GeSiO4 (I-4) | DFT (PBEsol) (remark: without LO-TO splitting) | top optical phonon: 997 cm-1
yttrium gold oxide YAuO2 (R-3m) | DFT (PBEsol) | mean electron mass: 0.37 m_e
TaFeIrZn (F-43m) | HSE06 hybrid DFT (remark: doubtful) | computed band gap: 1.15 eV
cadmium silver zirconium sulfide CdAg2ZrS4 (I-4) | DFT (PBEsol) | volume: 23.7 Å³/atom
potassium silver gold fluoride K3Ag2AuF6 (C2/m) | HSE06 hybrid DFT (remark: doubtful) | hole mass (harmonic mean over directions): 2.804 m_e
CrB-type CaSi (Cmcm), -2% uniaxial strain along [100] | SevenNet-0 (machine-learned potential) | lowest optical phonon at the zone centre (negative if imaginary): 122.8 cm⁻¹
Pt-Cu-Al compound Pt2CuAl (P4/mmm) | r2SCAN meta-GGA | lattice constant a: 3.969 Å | lattice constant c: 3.491 Å | density: 14.51 g/cm³ | mean distance to the nearest neighbour: 2.643 Å
mercury bismuth phosphide HgBiP (P3m1) | DFT (PBEsol) (remark: doubtful) | mean Fermi velocity: 8.342 10⁵ m/s